Calculated properties

Task: estimate the DFT (r2SCAN) result for a Ga atom (bonded to 5 O; 3.73 Å from the defect) at an O vacancy holding two H (charge 0; as two H on metals; the missing O was bonded to 2 In and 2 Zn; nearest metals In at 1.9 Å, In at 2.2 Å, Zn at 2.3 Å, Zn at 2.3 Å and Ga at 3.4 Å) in amorphous InGaZnO4 with a low mass density of 5.24 g cm⁻³ (remark: not checked against measurements; a learned potential made the glass; with the core hole its sign may differ).
Answer: initial-state Ga 1s binding-energy shift (relative to its element's mean in the defect-free film) -0.03 eV and initial-state Ga 1s binding-energy shift (relative to the same atom without the defect) 0.09 eV

Q: What does DFT (r2SCAN) give for a Ga atom (with a share of the trapped electrons; neighbours O at 1.90, 1.95 and 2.02 Å; nearest metal Ga at 2.48 Å; 2.84 Å from the defect) at interstitial H (charge -1; as a hydroxyl; nearest metals Ga at 2.5 Å, Ga at 2.6 Å, Ga at 2.6 Å, Ga at 2.7 Å and Ga at 2.8 Å) in amorphous gallium zinc oxide with an atomic Ga:Zn ratio of 5:1 (remark: not checked against measurements; a learned potential made the glass; metals trap two of the electrons, and in HSE06 such forms are almost never as stable as charge +1; without the cell's charged background, about 0.2 eV higher per unit of positive charge; with the core hole its sign may differ)?
A: The initial-state Ga 1s binding-energy shift (relative to its element's mean in the defect-free film) is -0.14 eV and the initial-state Ga 1s binding-energy shift (relative to the same atom without the defect) is -0.41 eV.

Task: estimate the DFT (r2SCAN) result for a Ga atom (neighbours O at 1.89, 1.91, 2.03 and 2.06 Å; H at 1.52 Å; nearest metal Ga at 2.84 Å; 1.52 Å from the defect) at an O vacancy holding one H (charge -1; as H on metal; the missing O was bonded to 3 Ga; nearest metals Ga at 1.6 Å, Ga at 1.6 Å, Ga at 2.1 Å, Ga at 3.3 Å and Ga at 3.4 Å) in amorphous-phase Ga2O3 (remark: not checked against measurements; a learned potential made the glass; metals trap two of the electrons, and in HSE06 such forms are almost never as stable as charge +1; without the cell's charged background, about 0.2 eV higher per unit of positive charge; with the core hole its sign may differ).
Answer: initial-state Ga 1s binding-energy shift (relative to its element's mean in the defect-free film) -0.12 eV and initial-state Ga 1s binding-energy shift (relative to the same atom without the defect) -0.34 eV

Task: estimate the DFT (r2SCAN) result for a Ga atom (with a share of the trapped electrons; neighbours O at 1.89, 2.01 and 2.05 Å; nearest metal Zn at 2.41 Å; 2.92 Å from the defect) at interstitial H (charge -1; as a hydroxyl; nearest metals Ga at 2.4 Å, Zn at 2.4 Å, Ga at 2.7 Å, Ga at 2.8 Å and Ga at 2.8 Å) in amorphous gallium zinc oxide with an atomic Ga:Zn ratio of 1:1 (remark: not checked against measurements; a learned potential made the glass; metals trap two of the electrons, and in HSE06 such forms are almost never as stable as charge +1; includes a lasting rearrangement of the glass; without the cell's charged background, about 0.2 eV higher per unit of positive charge; with the core hole its sign may differ).
Answer: initial-state Ga 1s binding-energy shift (relative to its element's mean in the defect-free film) -0.25 eV and initial-state Ga 1s binding-energy shift (relative to the same atom without the defect) -0.33 eV